| Crystal | Symmetry | Case | Method | Remark | Result |
|---|---|---|---|---|---|
| Ta4MoRuC2N4 | Cm, #8 | (001)-plane biaxial strain: +1.5%, cell clamped out of plane | r2SCAN meta-GGA | - | mean density of states in a window of roughly ±0.4 eV centred on EF 0.407 states/eV per atom; E(ε) − E(0) 9.050 meV per atom; average in-plane stress (tensile positive) 8.435 GPa |
| Sr3SnHf2O9 | P4/mmm, #123 | at 1.5 GPa | r2SCAN meta-GGA | - | mh* (harmonic average over directions) 1.320 m_e |
| CeAuOS | Cmme, #67 | applied [010]–[001] shear of +1.8% | PET-OMat-S (machine-learned potential) | - | E(ε) − E(0) 0.218 meV per atom; stress in shear 0.209 GPa |
| Sb2S2Se | R-3m, #166 | - | r2SCAN+D3(BJ) | - | average volume per atom 25.1 Å^3/atom |
| V3ZnN2 | P63/mmc | on the lattice of Ti3ZnN2 | r2SCAN meta-GGA | - | mean distance to the closest neighbouring atom 2.180 Å; mean radius of the first coordination shell around the vanadium site 2.078 Å |
| In3Al2Sb3As2 | Cm, #8 | at 2 GPa | r2SCAN+rVV10 | - | calculated E_gap 0.70 eV |
| CuGeO3 | R3c | - | r2SCAN+D3(BJ) | - | mean density of states in a window of roughly ±0.2 eV centred on EF 0.418 states/eV per atom; spin polarization P close to the Fermi level -100 %; largest single-site spin moment (m_max) 0.660 Bohr magnetons |
| Cs2TiClBr5 | I4mm, #107 | using the Cs2HfClBr5 cell parameters | PET-MAD-S 1.6 (machine-learned potential) | - | Voigt–Reuss–Hill shear modulus 5.38 GPa; VRH Young's modulus 13.40 GPa; C11 16.70 GPa; C12 3.87 GPa; C13 5.87 GPa; C33 14.18 GPa |
| MnV2B4 | Immm, #71 | - | DFT-LDA | - | net spin moment 0.20 μB/atom |
| NiAs-type TiTe | - | - | DFT (PBEsol) | - | lowest ω_opt(Γ) (< 0 if imaginary) 130.1 1/cm |
| BaCuZn2 | Cmcm, #63 | - | MS1 | - | average volume per atom 22.6 Å^3/atom |
| Ga2Hf2O7 | C2/m, #12 | - | evGW0@PBEsol | - | calculated smallest valence-to-conduction band gap at the same k-point 4.665 eV |
| BaNiC2O6 | R-3m, #166 | - | HSE06 hybrid DFT | not the ground state; doubtful | mh* (harmonic average over directions) 1.724 m_e |
| Au2Ag3 | Immm, #71 | - | DFT (PBEsol) | - | average volume per atom 16.9 Å^3/atom |
| Cd2GeSiN4 | I-42m, #121 | biaxial ε∥ = +1.5%, (001) plane | DFT (PBEsol) | - | electron band mass 0.13 m_e |
| TiMnPd6 | P4/mmm | - | HSE06 hybrid DFT | - | net spin moment 0.57 μB/atom |
| Rb3TaTe4 | I-43m, #217 | (001)-plane biaxial strain: +3.6%, cell clamped out of plane | MS1 | - | calculated E_gap 1.65 eV |
| Ag3TaS3Te | R3m, #160 | - | r2SCAN meta-GGA | - | C13 17.92 GPa; C33 26.96 GPa; C44 15.31 GPa; ν_VRH 0.290; longitudinal acoustic velocity (polycrystalline average) 2.708 km s⁻¹; speed of sound (shear waves, polycrystal) 1.472 km s⁻¹ |
| Ti6CuRhPt4 | Cmmm, #65 | - | HISS | - | mean density of states in a window of roughly ±0.4 eV centred on EF 0.688 states/eV per atom |
| WHfS2Te2 | P-3m1, #164 | - | rev-vdW-DF2 | - | mean density of states in a window of roughly ±0.4 eV centred on EF 0.466 states/eV per atom |
| Hf2ZrNi4Si4 | Immm, #71 | -1% uniaxial deformation along [001] | DFT (PBEsol) | - | mean density of states in a window of roughly ±0.4 eV centred on EF 0.369 states/eV per atom; E(ε) − E(0) 1.364 meV per atom; uniaxial stress (+ tensile, − compressive) -3.381 GPa |
| GaGeP | P3m1 | - | DFT (PBEsol) | - | absorption edge at α = 10 μm⁻¹ 1.971 eV; reflectance R at λ = 589 nm 44.88 %; 589 nm refractive index 4.907; extinction coefficient at 589 nm 0.845; 193 nm refractive index 1.035; extinction coefficient at 193 nm 2.683 |
| NaRhS2 | R3m, #160 | - | PET-OMAD-S (machine-learned potential) | without LO-TO splitting | highest-frequency Γ mode without LO–TO splitting 349 1/cm |
| WMoRuIr5 | Pmm2, #25 | - | r2SCAN meta-GGA | - | mean density of states in a window of roughly ±0.2 eV centred on EF 0.602 states/eV per atom |
| Bi4Sn3O12 | I4/mmm, #139 | - | rev-vdW-DF2 | doubtful: two programs disagree under rev-vdW-DF2 | electron band mass 0.35 m_e |
| Ag9Cu | P4/m, #83 | - | SevenNet-0 (machine-learned potential) | - | average volume per atom 17.5 Å^3/atom |
| HfTaCN | P3m1 | - | MACE-MPA-0 (machine-learned potential) | - | ΔHf -0.74 eV per atom |
| W3GaC2 | P63/mmc, #194 | - | HSE06 hybrid DFT | - | lowest ω_opt(Γ) (< 0 if imaginary) 36.77 1/cm |
| In5AlSb6 | Pm, #6 | - | DFT (PBEsol) | - | ΔHf -0.07 eV per atom |
| V3Pd2Pt | P4/mmm, #123 | +2.4% uniaxial deformation along [110] | GW (G0W0@PBE) | - | mean density of states in a window of roughly ±0.2 eV centred on EF 0.851 states/eV per atom |
| Hf2PtNi3Al2 | P3m1 | - | DFT (PBEsol) | - | mean density of states in a window of roughly ±0.2 eV centred on EF 0.591 states/eV per atom |
| CaVCrB6 | Imm2 | +1.6% biaxial strain in the (001) plane | PET-OMAD-S (machine-learned potential) | - | average volume per atom 9.5 Å^3/atom |